Calculated properties

Formula, Symmetry, Theory, Remark, Calculated direct band gap [eV]
Rb2SrBr4, C2, DFT-HSE06, -, 5.23
slaked lime (Ca(OH)2), P-3m1, DFT-HSE06, -, 6.13
spinel CdRh2O4, -, DFT-HSE06, -, 2.75
NdSBr, P2_1/c, DFT-HSE06, 4f levels left out, 3.55